compound, space group, functional, remark, result
Cs2RbGaOS2, P2_1/c, "an optimally tuned hybrid (PBE-based, with a spin-orbit correction)", -, theoretical smallest vertical gap minus fundamental gap at the optimally tuned hybrid level 0.08 eV
KBa2V4Si2N11, P4bm, "an optimally tuned hybrid (PBE-based, with a spin-orbit correction)", -, theoretical smallest vertical gap minus fundamental gap at the optimally tuned hybrid level 0.23 eV
ordered BeTe0.8S0.2, C2, "an optimally tuned hybrid (PBE-based, with a spin-orbit correction)", -, theoretical smallest vertical gap minus fundamental gap at the optimally tuned hybrid level 0.03 eV
LaAlO3, Imma, "an optimally tuned hybrid (PBE-based, with a spin-orbit correction)", -, theoretical smallest vertical gap minus fundamental gap at the optimally tuned hybrid level 0.03 eV
TlYO3, Ibca, "an optimally tuned hybrid (PBE-based, with a spin-orbit correction)", -, theoretical smallest vertical gap minus fundamental gap at the optimally tuned hybrid level 0.00 eV
Ruddlesden–Popper Ba3Zr2O7, -, "an optimally tuned hybrid (PBE-based, with a spin-orbit correction)", -, theoretical smallest vertical gap minus fundamental gap at the optimally tuned hybrid level 0.13 eV
LuCuO2, P6_3/mmc, "an optimally tuned hybrid (PBE-based, with a spin-orbit correction)", -, theoretical smallest vertical gap minus fundamental gap at the optimally tuned hybrid level 0.18 eV
Cs2La2(SeO3)(TeO3)I4, Pm, "an optimally tuned hybrid (PBE-based, with a spin-orbit correction)", -, theoretical smallest vertical gap minus fundamental gap at the optimally tuned hybrid level 0.12 eV
Hg(IO3)2, P2_1/c, "an optimally tuned hybrid (PBE-based, with a spin-orbit correction)", -, theoretical smallest vertical gap minus fundamental gap at the optimally tuned hybrid level 0.27 eV
HgGeSe3, C222_1, "an optimally tuned hybrid (PBE-based, with a spin-orbit correction)", -, theoretical smallest vertical gap minus fundamental gap at the optimally tuned hybrid level 0.00 eV
W2Si3O12, C2/c, "an optimally tuned hybrid (PBE-based, with a spin-orbit correction)", -, theoretical smallest vertical gap minus fundamental gap at the optimally tuned hybrid level 0.00 eV
Bi2S3, C2/m, "an optimally tuned hybrid (PBE-based, with a spin-orbit correction)", -, theoretical smallest vertical gap minus fundamental gap at the optimally tuned hybrid level 0.05 eV
kesterite Cu2ZnSiS4, I-4, "an optimally tuned hybrid (PBE-based, with a spin-orbit correction)", -, theoretical smallest vertical gap minus fundamental gap at the optimally tuned hybrid level 0.00 eV
Pb3GeS4, Pm, "an optimally tuned hybrid (PBE-based, with a spin-orbit correction)", -, theoretical smallest vertical gap minus fundamental gap at the optimally tuned hybrid level 0.23 eV
TlCu3In6SiTe13, P1, "an optimally tuned hybrid (PBE-based, with a spin-orbit correction)", -, theoretical smallest vertical gap minus fundamental gap at the optimally tuned hybrid level 0.05 eV
CuAu-ordered In0.5Ga0.5P, -, "an optimally tuned hybrid (PBE-based, with a spin-orbit correction)", -, theoretical smallest vertical gap minus fundamental gap at the optimally tuned hybrid level 0.00 eV
KICl2, Pnma, "an optimally tuned hybrid (PBE-based, with a spin-orbit correction)", -, theoretical smallest vertical gap minus fundamental gap at the optimally tuned hybrid level 0.06 eV
Sc3GaO6, R-3, "an optimally tuned hybrid (PBE-based, with a spin-orbit correction)", -, theoretical smallest vertical gap minus fundamental gap at the optimally tuned hybrid level 0.11 eV
Ge11Si3Se20S8, P222, "an optimally tuned hybrid (PBE-based, with a spin-orbit correction)", -, theoretical smallest vertical gap minus fundamental gap at the optimally tuned hybrid level 0.06 eV
Bi2Ti2O7, Fd-3m, "an optimally tuned hybrid (PBE-based, with a spin-orbit correction)", -, theoretical smallest vertical gap minus fundamental gap at the optimally tuned hybrid level 0.00 eV
Ga2O3, R-3, "an optimally tuned hybrid (PBE-based, with a spin-orbit correction)", -, theoretical smallest vertical gap minus fundamental gap at the optimally tuned hybrid level 0.09 eV
BN, P63/mmc, an optimally tuned hybrid (PBE-based), -, theoretical smallest vertical gap minus fundamental gap at the optimally tuned hybrid level 0.49 eV; tuned short-range exact-exchange mixing parameter 31.5 %; spread of the Wannier function used for tuning 1.31 Å²
Nd2PdPtO5, P4_2/m, an optimally tuned hybrid (PBE-based), 4f levels left out, theoretical smallest vertical gap minus fundamental gap at the optimally tuned hybrid level 0.00 eV; tuned short-range exact-exchange mixing parameter 23.9 %; spread of the Wannier function used for tuning 1.70 Å²
MgZnSi2P4, Pc, "an optimally tuned hybrid (PBE-based, with a spin-orbit correction)", -, theoretical smallest vertical gap minus fundamental gap at the optimally tuned hybrid level 0.17 eV